[r2SCAN meta-GGA] La4YSc3Se8 (R-3m): position of the reflectivity dip = 420 nm, reflectance at the dip minimum = 9 %
[r²SCAN+rVV10] triclinic C9H6N2S (No. 2): energy separation between the two highest valence bands = 0.00 eV
[r²SCAN+rVV10] monoclinic PuCdNa2Se4 (No. 10): size of the spin moment per plutonium atom with spin-orbit interaction included = 3.94 μ_B
[r2SCAN meta-GGA] tetragonal SnRu2Y3 (No. 123): ρλ figure of merit along the worst transport axis = 18.2 ×10⁻¹⁶ Ω m²
[r2SCAN meta-GGA] tetragonal PtRh9V2 (No. 123): average net Bader charge per V atom = 1.30 e, average net Bader charge per Rh atom = -0.25 e, average net Bader charge per Pt atom = -0.35 e
[r2SCAN meta-GGA] tetragonal Rh3NbTi2 (No. 123): Bader volume averaged over Ti sites = 9.2 Å^3, Bader volume averaged over Nb sites = 14.7 Å^3, Bader volume averaged over Rh sites = 19.1 Å^3
[r2SCAN meta-GGA] tetragonal BiIn2Y5 (No. 140): yttrium 4d occupation number per atom = 2.0, barycentre of the filled part of the Y 4d band referenced to the Fermi energy = -1.53 eV, indium 5s occupation number per atom = 1.2, barycentre of the filled part of the In 5s band referenced to the Fermi energy = -5.74 eV, indium 5p occupation number per atom = 2.6, barycentre of the filled part of the In 5p band referenced to the Fermi energy = -1.70 eV
[r2SCAN meta-GGA] tetragonal FeTaSc2 (No. 99): Bader volume averaged over Sc sites = 15.8 Å^3, Bader volume averaged over Ta sites = 24.3 Å^3, Bader volume averaged over Fe sites = 21.2 Å^3
[r²SCAN+rVV10] monoclinic C7H7NO4S (No. 14): carbon 2p occupation number per atom = 2.9, occupied C 2p band center relative to the valence band maximum = -4.10 eV, hydrogen 1s occupation number per atom = 0.7, occupied H 1s band center relative to the valence band maximum = -5.01 eV, oxygen 2p occupation number per atom = 4.6, occupied O 2p band center relative to the valence band maximum = -2.48 eV
[r2SCAN meta-GGA] tetragonal InAuNi2 (No. 119): indium 5p occupation number per atom = 2.5, barycentre of the filled part of the In 5p band referenced to the Fermi energy = -4.12 eV
[r²SCAN+U] rhombohedral FeBi2YO6 (No. 146): highest spin moment in any atom-centred sphere = 3.99 μ_B
[r2SCAN meta-GGA] monoclinic Al2Mg3Ba (No. 12): barium 5d density of states at the Fermi energy per eV per barium atom = 0.59, aluminum 3p density of states at the Fermi energy per eV per aluminum atom = 0.85
[HSE06 hybrid DFT] trigonal AuBiSe (No. 156): calculated VBM–CBM gap = 0.0 eV
[r²SCAN+rVV10 shifted to the HSE06 gap] orthorhombic LiCs2Cl3 (No. 63): direct-transition absorption onset at α = 1 × 10⁴ cm⁻¹ = 6.71 eV, calculated onset–gap separation (E_onset − E_gap) = 0.08 eV, direct-transition absorption onset at α = 10 × 10⁴ cm⁻¹ = 7.42 eV, α at 589 nm (direct transitions only) = 0.00 per μm, ideal solar conversion efficiency of a 0.5 micron thick PV cell without phonon-assisted absorption = 0.0 %
[r2SCAN meta-GGA] tetragonal InPdTi2 (No. 123): ρλ figure of merit along the worst transport axis = 18.2 ×10⁻¹⁶ Ω m²
[r2SCAN meta-GGA] CaIrIn2 (Cmcm): elastic constant C44 = 36.8 GPa, elastic constant C55 = 64.7 GPa, elastic constant C66 = 31.5 GPa
[r²SCAN+rVV10] Ba2Au3GaSb4 (P-4m2): minimum Au–Sb interatomic distance = 2.71 angstrom, minimum Ga–Sb interatomic distance = 2.83 angstrom, minimum Ba–Au interatomic distance = 3.64 angstrom
[r2SCAN meta-GGA] hexagonal Ni2ScSi (No. 194): minimum Ni–Si interatomic distance = 2.34 angstrom, minimum Sc–Ni interatomic distance = 2.67 angstrom
[r2SCAN meta-GGA] Sc2ZrCo (Cmcm): Bader volume averaged over Sc sites = 13.5 Å^3, Bader volume averaged over Zr sites = 27.0 Å^3, Bader volume averaged over Co sites = 26.5 Å^3
[r2SCAN meta-GGA] orthorhombic Cr3Mo2W (No. 65): Bader volume averaged over W sites = 17.1 Å^3, Bader volume averaged over Mo sites = 15.7 Å^3, Bader volume averaged over Cr sites = 11.1 Å^3
[HSE06 hybrid DFT] tetragonal In2ZnTe4 (No. 121): calculated direct band gap = 1.45 eV, calculated E_g (with SOC) = 1.14 eV, calculated minimum direct band gap with spin-orbit coupling = 1.14 eV; vs lab value: In2ZnTe4 (I-4): band gap 1.4 eV (indirect, photoconductivity); In2ZnTe4 (phase not stated): smallest direct gap 1.87 eV (300 K, unpolarized reflection)
[r2SCAN meta-GGA] η-Ni2Ti4N: elastic shear modulus = 96.3 GPa, tensile modulus = 248 GPa, Poisson coefficient = 0.29, theoretical density = 6.02 g/cm^3, B = 195 GPa, universal anisotropy index (5G_V/G_R + K_V/K_R − 6) = 0.03
[HSE06 hybrid DFT] KGdMnSe3 (Cmcm): calculated VBM–CBM gap = 2.8 eV
[HSE06 hybrid DFT] monoclinic W2ZnO6 (No. 9): calculated VBM–CBM gap = 0.5 eV